Computed values

At the r2SCAN+SOC level, Hf5TiCuTe2 (Amm2) (remark: doubtful: it includes the strain energy of another functional's geometry) shows an energy of mixing from Hf6CuTe2 and Ti6CuTe2 in the P-62m structure of 20.92 meV/atom.